DFT results

formula, space group, system, theory, remark, result
HfZr2Zn3, P4/mmm, "neutral Zr vacancy, 24-atom cell", DFT (LDA), -, density of states within about 0.4 eV of the Fermi level 0.772 states/eV per atom
TiHf5NbC7, "Cm, No. 8", -, DFT (LDA), -, density of states within about 0.4 eV of the Fermi level 0.206 states/eV per atom
Mo3Ru5, "P-6m2, No. 187", "Fe substitutional on Mo (site 2 of 2), 8.33% Fe doping", DFT-PBEsol, -, density of states within about 0.4 eV of the Fermi level 0.941 states/eV per atom
PtGaSi, "P4/nmm, No. 129", -, r²SCAN+rVV10+SOC, -, density of states within about 0.4 eV of the Fermi level 0.304 states/eV per atom
EuAu2Ge2, I4/mmm, -, PBEsol+U, -, density of states within about 0.4 eV of the Fermi level 0.330 states/eV per atom; spin polarisation near the Fermi level 3.27 %; largest spin moment on one atom 6.718 μB
Ba3MgO, Pm-3m, "N substituting for O, 1 in 8", DFT-HSE06, -, density of states within about 0.4 eV of the Fermi level 0.754 states/eV per atom
ZrTa3Si4C8, P1, -, optPBE-vdW, -, density of states within about 0.4 eV of the Fermi level 0.301 states/eV per atom
Cr2NiB2, Immm, -, r²SCAN+rVV10, -, density of states within about 0.4 eV of the Fermi level 0.575 states/eV per atom
AlB2-type vanadium diboride, "P6/mmm, No. 191", "Al substitutional on vanadium, 1 of 8 replaced", DFT-HSE06, -, density of states within about 0.4 eV of the Fermi level 0.263 states/eV per atom
ordered In1.5Ga1.5S4, "Imm2, No. 44", "neutral In vacancy (4-fold site), 28-atom simulation cell", HISS, -, density of states within about 0.4 eV of the Fermi level 0.093 states/eV per atom
CaMg5La2, C2/m, "neutral Mg vacancy (next to 4 Ca and 8 Mg), 32-atom cell", HISS, -, density of states within about 0.4 eV of the Fermi level 0.645 states/eV per atom
Hf2TaIr, "P4/mmm, No. 123", "neutral Ta on the Ir site, 32-atom simulation cell", DFT-PBEsol, -, density of states within about 0.4 eV of the Fermi level 0.924 states/eV per atom
TiMoS2Se2, Pm, -, rVV10, -, density of states within about 0.4 eV of the Fermi level 0.296 states/eV per atom
Ti2Ni2Ga, "P4/mbm, No. 127", "neutral Ti on the Ga site, 30-atom simulation cell", DFT-PBEsol, -, density of states within about 0.4 eV of the Fermi level 0.795 states/eV per atom
LaBiRu2O6, R3, "Pb substituting for Bi, 1 in 4", r²SCAN+rVV10, "doubtful: the average over energy may be far from the value at the Fermi level itself, and can even change the other way", density of states within about 0.4 eV of the Fermi level 0.717 states/eV per atom
Sc3Ru2Pt, "P-3m1, No. 164", "neutral Pt vacancy, 36-atom simulation cell", DFT-PBEsol, -, density of states within about 0.4 eV of the Fermi level 0.506 states/eV per atom